According to r²SCAN, HfO6PtSr2(010) (space group P21/c, #14) (terminated by 2 O, with Sr2PtHfO2 beneath, from the bulk band edges) has a valence band maximum below the vacuum level of 5.6 eV.

At the r²SCAN level, Ba2O6TeZn(100) (space group Fm-3m, #225) (terminated by a half layer of Ba, with O beneath, from the bulk band edges) shows a valence band maximum below the vacuum level of 4.3 eV.

According to r²SCAN+rVV10, K6OS6Si2(010) (space group P21/c, #14) (K-terminated, with S and K beneath, from the bulk band edges) has a valence band maximum below the vacuum level of 3.9 eV.

According to r²SCAN, the (310) face of Ga-1212 (Cu2GaO7Sr2Y) (Cu-terminated, with SrO2 beneath, from the bulk band edges) has a valence band maximum below the vacuum level of 4.9 eV.